the aqueous cleavage of the Si-B bond of SiH2(OH)-BH3⁻ (a cluster model of boron-doped silicon) by F⁻, 3 further explicit waters, etchant at 1 mol/L, direct path with no adduct by DLPNO-CCSD(T)/CBS//B3LYP-D4 plus ωB97M-V/SMD solvation (remark: this method missed its lab check; continuum solvation is poor at so high a charge) → Gibbs energy of activation at 25 °C taken as the largest increase from the reactants or any preceding minimum 161.7 kJ mol⁻¹, log₁₀(k_TST/s⁻¹) per bond (25 °C, [etchant] = 1 M) -15.5
wet-etch step in which aqueous OH⁻ cleaves Ge(OH)3-H at the Ge-H bond, 3 additional explicit water molecules, 1 M etchant, associative pathway, not the lowest path found by LC-ωPBE-D3(BJ)/SMD//B3LYP-D4 (remark: this method missed its lab check; ωB97M-V's barriers for Ge and SiGe are far above those from measured etch rates) → Gibbs energy of activation at 25 °C taken as the largest increase from the reactants or any preceding minimum 116.3 kJ mol⁻¹
the aqueous cleavage of the Si-Br bond of SiH2(SiH3)-Br (a cluster model of silicon after a halogen's etch) by water, 3 further explicit waters, in pure water, associative path by LC-ωPBE-D3(BJ)/SMD//B3LYP-D4 (remark: this method missed its lab check; rough, as its top isn't a saddle) → Gibbs energy of activation at 25 °C taken as the largest increase from the reactants or any preceding minimum 24.5 kJ mol⁻¹, log10 of the per-bond transition state theory rate in s⁻¹ at 25 °C in pure H2O 8.5
splitting of the Zr–N bond of Zr(OH)3-NHZr(OH)3 (a molecular model of the oxidised surface of zirconium nitride) on reaction with H3PO4 in water, pathway with the entering group first bound to the metal, at 1 M etchant with 3 more explicit waters by ωB97M-V/SMD//B3LYP-D4 (remark: this method missed its lab check; rough, as its top isn't a saddle; the metal has fewer neighbors than in many solids, so may react far more easily than its film; the metal may hold too few waters; ωB97M-V's barriers on metals are below measured ones; forms with a further bridge, which can be much lower, were left out) → Gibbs energy of activation at 25 °C taken as the largest increase from the reactants or any preceding minimum 62.0 kJ mol⁻¹, log₁₀(k_TST/s⁻¹) per bond (25 °C, [etchant] = 1 M) 1.9
Si-Si bond oxidation in an aqueous medium with ClO⁻ as the oxidant (silicon represented by a Si(SiH3)F2-SiH3 cluster), explicit solvation by 3 extra waters, 1 molar etchant, oxidation in more than one elementary step by DLPNO-CCSD(T)/CBS//B3LYP-D4 plus ωB97M-V/SMD solvation (remark: this method missed its lab check; rough, as its top isn't a saddle) → effective activation Gibbs energy at 25 °C (maximum rise above the lowest preceding minimum, reactants and off-path minima included) 41.0 kJ mol⁻¹, log₁₀(k_TST/s⁻¹) per bond (25 °C, [etchant] = 1 M) 5.6
oxidative attack of H2O2 on the Si–Si bond of SiH2(SiH3)–SiH3 (a cluster representing silicon) in water, explicit solvation by 3 extra waters, 1 molar etchant, oxidation in more than one elementary step by DLPNO-CCSD(T)/CBS//B3LYP-D4 plus ωB97M-V/SMD solvation (remark: this method missed its lab check) → Gibbs energy of activation at 25 °C taken as the largest increase from the reactants or any preceding minimum 140.4 kJ mol⁻¹, log₁₀(k_TST/s⁻¹) per bond (25 °C, [etchant] = 1 M) -11.8
the aqueous oxidation of the Si-Si bond of Si(SiH3)(OH)2-SiH3 (a cluster model of silicon) by peracetic acid with HF, 3 further explicit waters, etchant at 1 mol/L, its parts already together, an alternative to the lowest path found, multistep oxidation by LC-ωPBE-D3(BJ)/SMD//B3LYP-D4 (remark: this method missed its lab check) → Gibbs energy of activation at 25 °C taken as the largest increase from the reactants or any preceding minimum 96.6 kJ mol⁻¹
cleavage of the Si–N bond of the silicon nitride cluster model SiF3-NHSiH3 by HF in aqueous solution, 3 extra explicit H2O, [etchant] = 1 M, associative pathway by ωB97M-V/C-PCM//B3LYP-D4 (remark: this method missed its lab check; ωB97M-V's Si-N barriers are far below those from measured etch rates) → Gibbs energy of activation at 25 °C taken as the largest increase from the reactants or any preceding minimum 54.7 kJ mol⁻¹, log₁₀(k_TST/s⁻¹) per bond (25 °C, [etchant] = 1 M) 3.2
aqueous Si-O bond rupture in the Si(NH2)2(OH)-OSiH3 cluster model of Si oxynitride with HF2⁻ as the etching species, 3 extra explicit H2O, [etchant] = 1 M, associative pathway by ωB97M-V/SMD//B3LYP-D4 (remark: this method missed its lab check; probably overstates the barrier, as another protonated group would leave first) → Gibbs energy of activation at 25 °C taken as the largest increase from the reactants or any preceding minimum 72.2 kJ mol⁻¹, log₁₀(k_TST/s⁻¹) per bond (25 °C, [etchant] = 1 M) 0.2
hydrolysis of the Ga–P bond in the GaP cluster model Ga(OH)2(H2O)-PH2 by H2O in aqueous solution, 1 further explicit water, in pure water, hydrolysis by ωB97M-V/SMD//B3LYP-D4 (remark: this method missed its lab check; the metal has fewer neighbors than in many solids, so may react far more easily than its film; the metal may hold too few waters; ωB97M-V's barriers on metals are below measured ones) → Gibbs energy of activation at 25 °C taken as the largest increase from the reactants or any preceding minimum 75.2 kJ mol⁻¹, log10 of the per-bond transition state theory rate in s⁻¹ at 25 °C in pure H2O -0.4
wet-etch step in which aqueous HF2⁻ breaks the Ge-Si bond of the SiGe cluster model Ge(SiH3)2F-SiH3, direct reaction in 1 M etchant without forming an adduct, 3 extra explicit solvent waters by r²SCAN-D4/SMD//B3LYP-D4 (remark: this method missed its lab check; ωB97M-V's barriers for Ge and SiGe are far above those from measured etch rates) → Gibbs energy of activation at 25 °C taken as the largest increase from the reactants or any preceding minimum 139.1 kJ mol⁻¹, log₁₀(k_TST/s⁻¹) per bond (25 °C, [etchant] = 1 M) -11.6
the aqueous cleavage of the Si-O bond of Si(CH3)2(OSi(CH3)3)-OSi(CH3)3 by acid hydrolysis with H3O⁺, 3 further explicit waters, etchant at 1 mol/L, an alternative to the lowest path found, associative path by ωB97M-V/SMD//B3LYP-D4 (remark: this method missed its lab check; probably too high, as the hydronium must stay beside the bond) → Gibbs energy of activation at 25 °C taken as the largest increase from the reactants or any preceding minimum 89.3 kJ mol⁻¹
the aqueous cleavage of the Si-O bond of SiF3-OSi(OSiH3)3 (a cluster model of SiO2) by H3PO4, 3 further explicit waters, etchant at 1 mol/L, associative path by ωB97M-V/SMD//B3LYP-D4 (remark: this method missed its lab check) → Gibbs energy of activation at 25 °C taken as the largest increase from the reactants or any preceding minimum 46.7 kJ mol⁻¹, log₁₀(k_TST/s⁻¹) per bond (25 °C, [etchant] = 1 M) 4.6, decimal logarithm of the second-order Eyring rate coefficient per bond in dm³ mol⁻¹ s⁻¹ at 25 °C and infinite dilution 4.6
the aqueous cleavage of the Si-O bond of Si(OSi(OH)3)2F-OSi(OH)3 (a cluster model of SiO2) by water, 3 further explicit waters, in pure water, an alternative to the lowest path found, associative path by PBE0-D3(BJ)/SMD//B3LYP-D4 (remark: this method missed its lab check) → Gibbs energy of activation at 25 °C taken as the largest increase from the reactants or any preceding minimum 77.8 kJ mol⁻¹
breaking of the Si-Si bond by HF in aqueous solution (SiGe modeled as the cluster Si(GeH3)2(OH)-SiH3), 3 extra explicit H2O, [etchant] = 1 M, associative pathway by LC-ωPBE-D3(BJ)/SMD//B3LYP-D4 (remark: this method missed its lab check) → Gibbs energy of activation at 25 °C taken as the largest increase from the reactants or any preceding minimum 111.8 kJ mol⁻¹, log₁₀(k_TST/s⁻¹) per bond (25 °C, [etchant] = 1 M) -6.8
aqueous SiH(SiH3)(OH)-SiH3 + H3O⁺ reaction (acid hydrolysis of the Si–Si bond in a cluster model of silicon), 3 additional explicit waters, etchant concentration 1 mol/L, direct mechanism with no adduct formation, alternative to the lowest-energy path located by DLPNO-CCSD(T)/CBS//B3LYP-D4 plus ωB97M-V/SMD solvation (remark: this method missed its lab check; probably too high, as the hydronium must stay beside the bond) → Gibbs energy of activation at 25 °C taken as the largest increase from the reactants or any preceding minimum 168.8 kJ mol⁻¹
H3PO4 attack on a Sn(OH)3-OSn(OH)3 cluster representing SnO2 with Sn–O bond rupture in aqueous medium, +3 explicit H₂O, c(etchant) = 1 mol/L, metal first coordinates the entering group, alternative to the most favorable path found by LC-ωPBE-D3(BJ)/SMD//B3LYP-D4 (remark: this method missed its lab check; the metal has fewer neighbors than in many solids, so may react far more easily than its film; the metal may hold too few waters; ωB97M-V's barriers on metals are below measured ones; forms with a further bridge, which can be much lower, were left out) → Gibbs energy of activation at 25 °C taken as the largest increase from the reactants or any preceding minimum 44.5 kJ mol⁻¹
Si-O hydrolysis aided by F⁻ (aqueous, SiO2 modeled as the cluster Si(OH)3-OSi(OH)3), 3 extra explicit H2O, [etchant] = 1 M, associative pathway by ωB97M-V/C-PCM//B3LYP-D4 (remark: this method missed its lab check) → Gibbs energy of activation at 25 °C taken as the largest increase from the reactants or any preceding minimum 66.3 kJ mol⁻¹, log₁₀(k_TST/s⁻¹) per bond (25 °C, [etchant] = 1 M) 1.2
aqueous cleavage of the Si-Si bond of SiH3-SiH3 (a cluster model of silicon) by acid hydrolysis with H3O⁺, direct reaction in 1 M etchant without forming an adduct, 3 extra explicit solvent waters by PBE0-D3(BJ)/SMD//B3LYP-D4 (remark: this method missed its lab check; probably too high, as the hydronium must stay beside the bond) → Gibbs energy of activation at 25 °C taken as the largest increase from the reactants or any preceding minimum 167.6 kJ mol⁻¹, log₁₀(k_TST/s⁻¹) per bond (25 °C, [etchant] = 1 M) -16.6
the aqueous cleavage of the Zr-O bond of Zr(OH)3-OZr(OH)3 (a cluster model of ZrO2) by H2SO4, 3 further explicit waters, etchant at 1 mol/L, its parts already together, an alternative to the lowest path found, a path on which the metal first binds the new group by PBE0-D3(BJ)/SMD//B3LYP-D4 (remark: this method missed its lab check; the metal has fewer neighbors than in many solids, so may react far more easily than its film; the metal may hold too few waters; ωB97M-V's barriers on metals are below measured ones; forms with a further bridge, which can be much lower, were left out) → Gibbs energy of activation at 25 °C taken as the largest increase from the reactants or any preceding minimum 48.8 kJ mol⁻¹
aqueous Si(OSiH3)(OH)2-OH + HF + H3O⁺ reaction (Si–O cleavage, SiO2 cluster model), explicit solvation by 3 extra waters, 1 molar etchant in preassociated form, associative channel, distinct from the lowest channel identified by r²SCAN-D4/SMD//B3LYP-D4 (remark: this method missed its lab check) → Gibbs energy of activation at 25 °C taken as the largest increase from the reactants or any preceding minimum 64.0 kJ mol⁻¹
oxidation of the Ge–Ge bond in the Ge model cluster Ge(OH)3-GeH3 by aqueous H2O2, 3 additional explicit water molecules, 1 M etchant, stepwise oxidation, alternative to the lowest pathway found by ωB97M-V/C-PCM//B3LYP-D4 (remark: this method missed its lab check; probably too high, as this functional overestimates saddles with a long O-O bond; ωB97M-V's barriers for Ge and SiGe are far above those from measured etch rates) → Gibbs energy of activation at 25 °C taken as the largest increase from the reactants or any preceding minimum 139.4 kJ mol⁻¹
Si–O bond-breaking reaction in the etching of SiO2 by aqueous OH⁻ with N(CH3)4⁺, modeled by the Si(OSiH3)2(OH)-OSiH3 cluster, 3 extra explicit H2O, [preassociated etchant] = 1 M, associative mechanism by PBE0-D3(BJ)/SMD//B3LYP-D4 (remark: this method missed its lab check) → Gibbs energy of activation at 25 °C taken as the largest increase from the reactants or any preceding minimum 69.0 kJ mol⁻¹, log10(k_Eyring/s⁻¹) per bond at 25 °C with 1 mol/L pre-associated etchant 0.7
aqueous oxidation of the Si-Si bond of SiH2-SiH2 in the ring SiH2(SiH2)3 (a cluster model of amorphous silicon) by HO2⁻, explicit solvation by 3 extra waters, 1 molar etchant, oxidation in more than one elementary step by LC-ωPBE-D3(BJ)/SMD//B3LYP-D4 (remark: this method missed its lab check) → effective activation Gibbs energy at 25 °C (maximum rise above the lowest preceding minimum, reactants and off-path minima included) 57.0 kJ mol⁻¹, log₁₀(k_TST/s⁻¹) per bond (25 °C, [etchant] = 1 M) 2.8
the aqueous cleavage of the Si-Si bond of Si(SiH3)2(OH)-SiH3 (a cluster model of silicon) by water (helped by H3PO4), 3 further explicit waters, etchant at 1 mol/L, an alternative to the lowest path found, associative path by PBE0-D3(BJ)/SMD//B3LYP-D4 (remark: this method missed its lab check; a structure keeps a stray imaginary mode) → Gibbs energy of activation at 25 °C taken as the largest increase from the reactants or any preceding minimum 123.1 kJ mol⁻¹
OH⁻-induced Si–H bond rupture in SiH(SiH3)2-H (a molecular model of silicon) in aqueous media, 2 additional explicit water molecules, 1 M etchant, associative pathway, not the lowest path found by DLPNO-CCSD(T)/CBS//B3LYP-D4 plus ωB97M-V/SMD solvation (remark: this method missed its lab check) → Gibbs energy of activation at 25 °C taken as the largest increase from the reactants or any preceding minimum 77.5 kJ mol⁻¹
aqueous cleavage of the Si-N bond of Si(OSi(OH)3)(OH)2-NHSiH3 (a cluster model of nitride with silica on it) by HF, 3 extra explicit H2O, [etchant] = 1 M, associative pathway by r²SCAN-D4/SMD//B3LYP-D4 (remark: this method missed its lab check; ωB97M-V's Si-N barriers are far below those from measured etch rates) → Gibbs energy of activation at 25 °C taken as the largest increase from the reactants or any preceding minimum 29.0 kJ mol⁻¹, log₁₀(k_TST/s⁻¹) per bond (25 °C, [etchant] = 1 M) 7.7
silicon nitride wet-etch step in which two HF molecules cleave the Si-N bond of the model cluster Si(NH2)3-N(SiH3)2 in water, explicit solvation by 3 extra waters, 1 molar etchant in preassociated form, associative channel, distinct from the lowest channel identified by LC-ωPBE-D3(BJ)/SMD//B3LYP-D4 (remark: this method missed its lab check; ωB97M-V's Si-N barriers are far below those from measured etch rates) → Gibbs energy of activation at 25 °C taken as the largest increase from the reactants or any preceding minimum 94.4 kJ mol⁻¹
aqueous cleavage of the Si-N bond of Si(NH2)3-NH2 (a cluster model of silicon nitride) by NH2OH (by its O), 3 additional explicit water molecules, 1 M etchant, associative pathway, not the lowest path found by DLPNO-CCSD(T)/CBS//B3LYP-D4 plus ωB97M-V/SMD solvation (remark: this method missed its lab check; ωB97M-V's Si-N barriers are far below those from measured etch rates) → Gibbs energy of activation at 25 °C taken as the largest increase from the reactants or any preceding minimum 73.3 kJ mol⁻¹
HBr attack on an InCl2(H2O)-SbH2 cluster representing InSb with In–Sb bond rupture in aqueous medium, extra explicit H2O: 3, etchant: 1 mol/L, preassociated, pathway: metal binds incoming ligand first by ωB97M-V/C-PCM//B3LYP-D4 (remark: this method missed its lab check; the metal has fewer neighbors than in many solids, so may react far more easily than its film; the metal may hold too few waters; ωB97M-V's barriers on metals are below measured ones) → Gibbs energy of activation at 25 °C taken as the largest increase from the reactants or any preceding minimum 87.7 kJ mol⁻¹, log10(k_Eyring/s⁻¹) per bond at 25 °C with 1 mol/L pre-associated etchant -2.6
hydrolytic cleavage of the niobium–oxygen bond of the Nb2O5 model compound NbO(OH)2-ONbO(OH)2 by H3O⁺ in aqueous acid, with 3 extra water molecules treated explicitly, 1 mol L⁻¹ etchant, via hydrolysis by ωB97M-V/SMD//B3LYP-D4 (remark: this method missed its lab check; rough, as its top isn't a saddle; the metal has fewer neighbors than in many solids, so may react far more easily than its film; the metal may hold too few waters; ωB97M-V's barriers on metals are below measured ones; forms with a further bridge, which can be much lower, were left out) → Gibbs energy of activation at 25 °C taken as the largest increase from the reactants or any preceding minimum 53.5 kJ mol⁻¹, log₁₀(k_TST/s⁻¹) per bond (25 °C, [etchant] = 1 M) 3.4
wet-etch step in which aqueous H2F3⁻ breaks the Si-O bond of the SiO2 cluster model Si(OSiH3)3-OH, 3 extra explicit H2O, [etchant] = 1 M, associative pathway by PBE0-D3(BJ)/SMD//B3LYP-D4 (remark: this method missed its lab check) → Gibbs energy of activation at 25 °C taken as the largest increase from the reactants or any preceding minimum 62.0 kJ mol⁻¹, log₁₀(k_TST/s⁻¹) per bond (25 °C, [etchant] = 1 M) 1.9